Task: estimate the r2SCAN result for AgCo2Te4 in Fd-3m.
Answer: formation energy -0.14 eV per atom

Task: estimate the r2SCAN result for the neutral V_Fe defect in Fe2CoPt5 in Pbam.
Answer: vacancy-induced change in total magnetic moment -4.21 Bohr magnetons